| Compound | Symmetry | Case | Method | Remark | Result |
|---|---|---|---|---|---|
| amorphous Al₂O₃ with one added Mg atom | - | Fermi level at mid-gap | PBEsol on r²SCAN geometries | not checked against measurements; a learned potential made the glass | q of the most stable charge state 2 e |
| ZrSiO4 | I41/amd | vacancy of O next to a vacancy of O, charge 0, atom: Si with 2 O at 1.69 Å, 1.5 Å from the defect | DFT (r2SCAN) | the vacancy's electrons may be shared out unevenly | QTAIM atomic charge of Si in the ground state 0.93 e; defect-induced change in the Bader charge on silicon -2.26 e |
| otherwise clean Si(001)-2×1, strained by −3.0% in its plane | - | reaction SiH2Cl* → SiH2* + Cl* (decomposition of an adsorbed fragment; the group's Cl moves to a surface Si atom that is three or more bonds from its site, and its Si atom bonds to a surface Si atom that is two bonds from its site) at the two atoms of one dimer (Si-SiH2Cl and Si-Cl), 2.22 nm² cell | rev-vdW-DF2//r²SCAN+rVV10 | r2SCAN+rVV10 missed its lab check on barriers; a state with two lone dangling bonds may have a lower, spin-polarized form | activation energy 0.46 eV; energy barrier of the reverse step 0.73 eV |
| rocksalt magnesium oxide | - | N_O, charge +2, spin 1/2, about C2v symmetry, nucleus: Mg with 6 O at 2.04 to 2.29 Å, 3.06 Å from the atom with the most spin, mean of 2 alike | hybrid DFT (HSE06) | this charge is never the stable one; the isotropic part lacks core polarization | smallest-magnitude principal value of the ²⁵Mg hyperfine tensor -1.21 MHz; intermediate-magnitude principal value of the ²⁵Mg hyperfine tensor -1.27 MHz; magnesium-25 hyperfine interaction along the principal axis of strongest coupling -2.20 MHz |
| zincblende Al₀.₇₅Sc₀.₂₅N with 50% Ga cation substitution | - | stress-free, one quasi-random Ga24Sc12Al12N48 cell | r²SCAN+rVV10 | - | unit-cell parameter a 4.552 Å |
| gas-phase reaction Nb(NtBu)Cl3 → Nb(NtBu)Cl2 + Cl | - | - | a collision-limit estimate on ωB97M-V//PBE0-D3(BJ) | not checked against measurements | log10 of the upper-bound first-order rate constant (s⁻¹) in the high-pressure limit at 200 °C -30.1; log10 of the upper-bound first-order rate constant (s⁻¹) in the high-pressure limit at 300 °C -21.6; log10 of the upper-bound first-order rate constant (s⁻¹) in the high-pressure limit at 400 °C -15.7 |
| transfer of one CH₃N(CH₃)CH₂CHN(CH₃)CH₃ ligand from adsorbed Ni(CH₃N(CH₃)CH₂CHN(CH₃)CH₃)Cl₂ onto the Al/Ni-terminated NiAl(110) surface to leave adsorbed NiCl₂ | - | - | harmonic transition-state theory on rev-vdW-DF2 | this method missed its lab check on barriers; the barrier may be far too high, as the path may not begin at the reactant's lowest pose | log10 of the forward rate constant in s⁻¹ at 200 °C 2.0; log10 of the forward rate constant in s⁻¹ at 300 °C 4.1; log10 of the forward rate constant in s⁻¹ at 400 °C 5.6; lg(k_rev/s⁻¹) at 300 °C, site-normalised, unit coverages 2.8 |
| pristine TiN(100) | - | RuO4 adsorbed on a full inhibitor layer of 1,2,4-triazole (bound by triazole → C2H2N3* + ½ H2; 5.6 per nm²), 1.78 nm² cell, gas at 10 Pa | transition-state theory on r²SCAN+rVV10 | not checked against measurements; with estimated vibrations | log10 θ_eq of the intact molecule at 250 °C, neglecting reactions -7.1 |
| gas-phase reaction Rh(acac)(cod) → Rh(CH3)(cod) + CH3C(O)CHCO | - | acac: acetylacetonate, cod: 1,5-cyclooctadiene | ωB97M(2)//PBE0-D3(BJ) | not checked against measurements | ΔH_298K of reaction 313.5 kJ mol⁻¹ |
| clean (0001) surface of ruthenium | - | reaction Hf(NO3)4 → HfN4O12* (with its ring open) at a full inhibitor layer of aniline (bound by aniline → C6H6N* + ½ H2; 1.9 per nm²), 1.57 nm² cell | r²SCAN+rVV10 | not checked against measurements | final-state energy with products adsorbed, relative to reactants at infinite separation -5.06 eV |
| the reaction Mo(NH)Br4* → Mo(NH)Br3* + Br* on Mo/N-terminated β-Mo2N(001) | - | - | harmonic transition-state theory on RPBE//rev-vdW-DF2 | - | log10 of the forward rate constant in s⁻¹ at 200 °C 10.1; log10 of the forward rate constant in s⁻¹ at 300 °C 10.6; log10 of the forward rate constant in s⁻¹ at 400 °C 10.9 |
| rhombohedral ordered PbZr₀.₅Ti₀.₅O₃ | R3m | vanadium on the Zr site | DD-RSH-CAM | - | shortest V–O bond length, q = +1 1.68 Å; off-center distance of the V dopant, charge state +1 0.05 Å; shortest V–O bond length, q = 0 1.66 Å; off-center distance of the V dopant, charge state 0 0.14 Å; shortest V–O bond length, q = -1 1.92 Å; off-center distance of the V dopant, charge state -1 0.11 Å |
| one Zn atom replacing one Al atom 1.1 Å under the Al-terminated (110) face of Al₃Ta | - | - | r²SCAN+rVV10 on rescaled rev-vdW-DF2 geometries | the same calculation in rev-vdW-DF2 missed its lab check on pure metals | substitution energy of Zn for Al relative to bulk Zn and bulk Al 0.53 eV; energy of the impurity at this site relative to the same kind of site 4.0 Å deep (negative means more stable here) 0.16 eV |
| Zr in place of Hf at the 180° domain wall on (100) in polar orthorhombic (Pca21) HfO2 | - | with the tetragonal pattern reversed and the polar layers in register, charge 0, defect at (0, 0, 0) of the non-polar parent's cell, one defect per 51 Å² of wall, wall moving with oxygen crossing the cation plane | r²SCAN+rVV10 | not checked against measurements | barrier to the wall stepping through the defect in the more favorable direction 0.084 eV; activation energy for the domain wall to step through the defect (harder direction) 0.108 eV; overall DW propagation barrier across the defect site (easier direction) 0.133 eV; overall barrier to wall passage through the defect, higher-barrier direction 0.139 eV; pristine-wall migration barrier for the same area of wall 0.097 eV |
| hydroxyl-covered hexagonal La₂O₃(0001) (OH coverage 10.0 nm⁻²) | - | reaction HfCl4 → HfCl3* + Cl*, 1.20 nm² cell | r²SCAN+rVV10 | other bonds change too; the slab has a lower form; the surface has many forms, and lower ones may exist | interatomic distance across the newly formed Hf–O bond in the relaxed product 2.10 Å; interatomic distance across the newly formed Cl–La bond in the relaxed product 2.97 Å |
| outward hopping of atomic C at the W(110) facet | - | 1.8 C atoms/nm², from its most stable site up to 2.15 Å deep to that on the surface | RPBE + harmonic transition-state theory on rescaled rev-vdW-DF2 geometries and vibrations | - | log10 of the rate coefficient in 1/s at 200 °C 3.2; log10 of the rate coefficient in 1/s at 300 °C 4.9; log10 of the rate coefficient in 1/s at 400 °C 6.1 |